{"compound": "Rb2AgAsCl6", "space_group": "Fm-3m", "method": "r²SCAN+rVV10", "number of electrons in occupied 4p states per As atom": 2.2, "number of electrons in occupied 3p states per Cl atom": 5.5, "barycentre of the filled part of the Cl 3p band referenced to the valence band edge E_v [eV]": -3.23}
{"compound": "RbPu2Br5", "space_group": "No. 140", "method": "r²SCAN+rVV10", "theoretical band-gap energy [eV]": 0.00}